Calculations on parallel-stacked bilayer InSe switched from AbbA BccB to AbbA CaaC by interlayer sliding (at -2% biaxial strain, sites lettered from the bottom, anions in capitals) with DFT (LDA) (remark: not checked against measurements) yield a strained lattice constant a (fixed at the isolated layer's value at this strain) of 3.872 Å, a change in the electrostatic potential step (top vacuum minus bottom vacuum) of 41.7 mV, a reversible 2D polarisation P⊥ (half the absolute change in perpendicular dipole moment per unit area) of 0.184 pC/m, an interlayer sliding barrier of 17.98 meV per unit cell, an interlayer sliding barrier per unit area of 1.385 meV/Å² and a τ_max for interlayer sliding of 315 MPa.

Calculations on bilayer α-In₂Se₃ (tetrahedral sides facing each other) sliding from AcBbA BcCaB to AcBbA CaAbC stacking (at -2% biaxial strain, sites lettered from the bottom, anions in capitals) with DFT (LDA) (remark: not checked against measurements; a layer's own planes slip at some shifts, so it may keep its form only by symmetry) yield a strained lattice constant a (fixed at the isolated layer's value at this strain) of 3.902 Å, a change in the electrostatic potential step (top vacuum minus bottom vacuum) of 39.3 mV, a reversible 2D polarisation P⊥ (half the absolute change in perpendicular dipole moment per unit area) of 0.174 pC/m and a τ_max for interlayer sliding of 317 MPa.